First-principles data

Task: estimate the r²SCAN result for titanium silicide (TiSi2) in Fddd (C54 cell with b < a < c, [100] tension with full relaxation of lateral and shear stresses).
Answer: shortest Ti–Si bond length at peak stress among bonds present in the unstrained crystal 2.58 angstrom, max. Ti-Si interatomic distance at max. stress (zero-strain neighbor list) 3.16 angstrom, minimum Si–Si distance at maximum stress among atoms that are neighbors in the unstrained crystal 2.49 angstrom and max. Si-Si interatomic distance at max. stress (zero-strain neighbor list) 2.94 angstrom